Computed values

According to TASK, PtGe in No. 194 (on the lattice of NiGe) has an optical reflectivity at a wavelength of 589 nm of 62.31 %, a refractive index at 589 nm of 1.796, an imaginary part of the refractive index at 589 nm of 3.353, a refractive index at 193 nm of 2.320 and an imaginary part of the refractive index at 193 nm of 1.487. According to PBEsol+D3(BJ), Zn5CdSnO8 in Immm has an atomic volume of 11 Å^3/atom. At the DFT (PBEsol) level, GaAl2InSb3As in No. 6 shows a formation energy of -0.1 eV per atom. At the DFT (PBEsol) level, MoNb2HfC4 in No. 12 (+1.5% uniaxial strain along [001]) shows an atomic volume of 11 Å^3/atom. According to AM05, NbBaS3 in No. 221 (+1.5% biaxial strain in the (001) plane, other dimensions held) has an electronic DOS in a window of about ±0.2 eV centered on the Fermi energy of 0.297 states/eV per atom, an E_strained − E_unstrained of 6.094 meV atom⁻¹ and a mean in-plane stress (negative in compression) of 2.879 GPa. According to MACE-MPA-0 (machine-learned potential), NiMn2Ta3 in No. 65 has an atomic volume of 14 Å^3/atom. At the DFT (r2SCAN) level, Cs2NaNbOF5 in I4mm (+0.5% uniaxial strain along [110]) shows a ⟨ε⊥⟩ of -0.147 %. According to DFT (r2SCAN), MoHgO4 in No. 13 has a mean Hg-site bond distance (CN = 6) of 2.388 Å. According to TM, Au2As2SeS in No. 7 has a computed band gap of 0.4 eV. At the DFT (PBEsol) level, Si6Sn5 in No. 15 shows an atomic volume of 21 Å^3/atom. According to DFT (PBEsol), Sc8B2N2Se3S in No. 12 has a formation energy of -1.4 eV per atom. According to rVV10, C7H6ClNO4S in P-1 (-1% uniaxial strain along [001]) (remark: doubtful: the cell may not be fully relaxed) has a computed band gap of 2.5 eV. At the hybrid DFT (HSE06) level, InLiRb2H6 in No. 225 shows a computed direct gap Eg,dir of 2.537 eV and a hole effective mass (harmonic mean over directions) of 0.502 m0. According to BEEF-vdW, Zn6PbS7 in No. 160 (remark: doubtful: it includes the strain energy of another functional's geometry) has a formation energy of -0.8 eV per atom. At the DFT (r2SCAN) level, Mg4Ag2Au4InGa in P2/m shows a formation energy of -0.4 eV per atom. Measurements on TaKO3 (Pm-3m) find a bulk modulus of 235 GPa (cubic perovskite, adiabatic). According to hybrid DFT (HSE06), TaKO3 in No. 221 (started as P4mm) has a bulk modulus B of 214 GPa.